DFT results

When Cd6SeSTe4 [No. 5] is calculated with DFT-PBEsol (remark: doubtful: it relaxed to a cell whose proportions differ from the given one's by over 8%), the DOS within ~0.4 eV of E_F is 0.070 states/eV per atom.
We ran optB86b-vdW on Mg2PdAuAl [No. 15] and found that its DOS within ~0.4 eV of E_F is 0.352 states/eV per atom.